{"formula": "TiVC2", "sg": "R-3m", "xc": "DFT-PBEsol", "net magnetization [μ_B/atom]": 0.0}
{"formula": "Al4 Co5 Mn1", "sg": "P4/mmm", "case": "(1 1 1)-oriented surface", "xc": "DFT (r2SCAN)", "specific surface energy [J/m2]": 2.5}
{"formula": "Ag2InGaTe4", "sg": "I-4", "xc": "DD-RSH-CAM with spin-orbit coupling", "offset of the lowest direct gap above the band gap calculated with DD-RSH-CAM [eV]": 0.00}
{"formula": "Ga2 Ge1 Te1", "sg": "I-42d", "xc": "DFT (r2SCAN)", "electron-phonon coupling strength calculated with r2SCAN at a hole concentration of 0.05 per atom": 0.284, "Allen–Dynes log-average phonon frequency (0.05 holes/atom, r2SCAN) [meV]": 14.1, "superconducting critical temperature Tc at a hole doping of 0.05 per atom (anisotropic theory, r2SCAN) [K]": 0.0, "superconducting Tc at 0.05 holes/atom (r2SCAN) [K]": 0.0}
{"formula": "B1 Ir6 Sc2", "sg": "Fm-3m", "case": "(1 1 0)-oriented surface", "xc": "DFT (r2SCAN)", "specific surface energy [J/m2]": 2.7}
{"formula": "B3 beryllium sulfide", "xc": "r2SCAN+rVV10", "fully quasi-harmonic mean linear thermal expansivity at T = 300 K computed with r2SCAN [×10⁻⁶ K⁻¹]": 6.5, "absolute ratio of negative- to positive-Grüneisen mode contributions to thermal expansion at 300 K, calculated with r²SCAN [%]": 0.00}
{"formula": "In3TaO7", "sg": "P-1", "xc": "hybrid DFT (HSE06)", "calculated energy gap [eV]": 3.2}
{"formula": "BaLaMgRuO6", "sg": "I-4", "xc": "Meep, on r2SCAN with the gap of HSE06", "365 nm extinction ratio as a wire-grid polarizer [dB]": 4.0, "wire-grid polarizer transmittance at 365 nm [%]": 86}
{"formula": "Cu4 Si2 Zr3", "sg": "P-62m", "xc": "r2SCAN, from the Fermi surface", "direction-averaged plasma frequency [eV]": 2.13}
{"formula": "stannite CuZn2GaS4", "xc": "derived from AMSET without the carriers' screening of phonons (r2SCAN's bands fitted to HSE06's, with spin-orbit coupling), and from the phonons' Boltzmann equation (r2SCAN)", "dimensionless figure of merit at 900 K, optimised over electron concentration, with the phonon thermal conductivity scaled from 300 K": 0.102}
{"formula": "Fe2O(BO3) warwickite", "sg": "P21/c", "xc": "r2SCAN+U with independent particles and r2SCAN+U's gap, at long wavelengths", "static birefringence Δn (IPA)": 0.169, "index of refraction n(λ → ∞) at the independent-particle level": 2.23}
{"formula": "Fe23 O25", "sg": "P-1", "xc": "r2SCAN+U", "bulk elastic modulus [GPa]": 170, "measured": "Fe0.92O (alloy, rock-salt (B1), Fm-3m): bulk modulus 147 GPa (298 K, isothermal, pressure derivative fixed at 4, diamond-anvil x-ray diffraction)"}